Within DFT-PBE, a GaInP2(100) slab (space group Pmn2_1) (6.0 Å film) (remark: doubtful: it includes the strain energy of another functional's geometry) is found to have a surface energy of 0.58 J/m².